BaAg₂Bi₂ [No. 129], (100)-oriented surface, film thickness 4.9 Å by optB88-vdW -> computed band gap 0.00 eV
Cu3Nb2O8 [P-1], (010) surface, 14.4 Å film by DFT (r2SCAN) (remark: not the ground state) -> mean distance to the nearest neighbour 1.870 Å, distance between the film's outermost nuclei 13.38 Å, shortest distance between two atoms 1.779 Å
ordered Sn₀.₂Ge₀.₈ [No. 12], neutral germanium-site vacancy (site 3 of 4), 30-atom supercell, Sn-rich conditions by optB88-vdW (remark: doubtful: it includes the strain energy of another functional's geometry) -> defect formation energy 1.31 eV
Ti₃TaNb₃C₇ [No. 160], substitutional chlorine on the carbon site (site 5 of 7), dopant: Cl, 14.3% by hybrid DFT (HSE06) -> density of states within about 0.4 eV of the Fermi level 0.275 states/eV per atom
Hg₆S₅Te [No. 5] by DFT (r2SCAN) -> computed widest gap near the Fermi level 0.929 eV, computed gap between filled and empty levels 0.929 eV
HfZr3SeTe7 [Pm], As substituting for Te (site 5 of 7), 1 in 14 by N12 -> density of states within about 0.4 eV of the Fermi level 0.305 states/eV per atom
K₄CdBi₂ [No. 166] by B1WC -> computed widest gap near the Fermi level 1.083 eV, computed gap between filled and empty levels 1.083 eV
ZrIr5P [P4/mmm], Hf substituting for Zr, 1 in 4 by DFT-PBEsol -> substitution energy -0.25 eV
RbCaSb [No. 129], (100)-oriented surface, film thickness 8.0 Å by DFT-PBEsol -> ionization potential 3.54 eV
YSO [No. 64], (110)-oriented surface, film thickness 5.1 Å by hybrid DFT (HSE06) -> electron affinity 2.07 eV
CaAuPb2 [P4/nmm] by DFT-PBEsol -> volume 25.7 Å³ per atom
RhNi₃Ge₄ [No. 6], neutral germanium-site vacancy (site 1 of 4), 32-atom supercell by DFT-PBEsol -> density of states within about 0.4 eV of the Fermi level 0.412 states/eV per atom
WMo₃P₆As₂ [No. 8], substitutional germanium on the phosphorus site (site 2 of 6), 1 out of 18 by DFT (r2SCAN) -> density of states within about 0.4 eV of the Fermi level 0.208 states/eV per atom
ordered W₀.₅Mo₀.₅ [No. 146], neutral interstitial oxygen atom, 32-atom supercell, W-rich conditions by MS0 (remark: doubtful: it includes the strain energy of another functional's geometry) -> defect formation energy 0.30 eV
Zr5Pb3S [P63/mcm], B substituting for S, 1 in 4 by DFT (r2SCAN) -> density of states within about 0.4 eV of the Fermi level 0.505 states/eV per atom
AlB2-type ZrB₂ [No. 191], substitutional gallium on the zirconium site, 1 out of 8 by HISS -> density of states within about 0.4 eV of the Fermi level 0.075 states/eV per atom
ZrTiPd₂Cu₂In₂ [No. 115], substitutional hafnium on the zirconium site, 1 out of 4 by MACE-MPA-0 (machine-learned potential) -> substitution energy 0.12 eV
WMoSSe₃ [No. 11], atomically thin sheet, 2 layers thick by hybrid DFT (HSE06) -> ionization potential 5.30 eV
Mn5ZnGa2 [I4/mmm], (100) surface, 5.6 Å film by DFT-PBEsol (remark: doubtful: the cells may be in different spin or electronic states, so their differences needn't come from the stated change) -> surface energy 2.10 J/m²
SrPd2Zn [C2/m], neutral Pd-on-Sr antisite (20-fold site), 36-atom cell, from the pure elements by DFT-PBEsol -> defect formation energy 1.83 eV
PtPdSn₄ [No. 123], neutral tin on the platinum site, 24-atom simulation cell, with respect to the elemental phases by rev-vdW-DF2 (remark: doubtful: it includes the strain energy of another functional's geometry) -> defect formation energy 2.83 eV
Yb₂Sn [No. 194] by SCAN -> density of states within about 0.4 eV of the Fermi level 0.149 states/eV per atom
Ba2IrO3 [Immm] by DFT-PBEsol -> energy of formation -1.99 eV per atom
Rb3NiO2 [P42/mnm], (100) surface, 12.5 Å film by DFT (r2SCAN) -> density of states within about 0.2 eV of the Fermi level 0.519 states/eV per atom, largest spin moment on one atom 0.966 μB
InGaAl4P2Sb4 [Cm] by MS-PBEl -> volume 27.4 Å³ per atom
Zr₃NbN₃ [No. 63] by r2SCAN+SOC (remark: doubtful: it includes the strain energy of another functional's geometry) -> energy of formation -1.60 eV per atom
IrCoCu2Al6 [P3m1], neutral Co-on-Al antisite (next to 6 Al, 3 Co and 3 Cu), 40-atom cell by DFT (LDA) (remark: doubtful) -> net spin moment of the cell 2.472 μB
ordered Ca₃Ga₀.₅Al₀.₅ [No. 139] by hybrid DFT (HSE06) (remark: doubtful: it includes the strain energy of another functional's geometry) -> energy of formation -0.15 eV per atom
CsTlBr₄ [No. 19] by HISS -> computed gap between filled and empty levels 3.524 eV
MgCdZn2Te4 [P3m1], (11-20) surface, 8.8 Å film by HISS -> electron affinity 3.12 eV
Pt₂AgZn₂, (100) thin film, ca. 7 Å thick, in the ordered crystal's own setting, outermost Pt sites occupied by Ni by DFT-PBEsol -> mean distance to the nearest neighbour 2.469 Å, height between the outermost atoms 6.286 Å, distance from a replaced site to the nearest atom of the rest of the film 2.395 Å
Ba₃MgO [No. 221], substitutional nitrogen on the oxygen site, 1 out of 8 by hybrid DFT (HSE06) -> density of states within about 0.4 eV of the Fermi level 0.754 states/eV per atom